Calculated properties

According to r²SCAN+rVV10, F2 Ge1 O1 in P21 has an energy offset between the first and second valence bands of 0.00 eV.
According to r²SCAN+rVV10, Se4 Sn1 Y2 in Fd-3m has an energy offset between the first and second valence bands of 0.00 eV.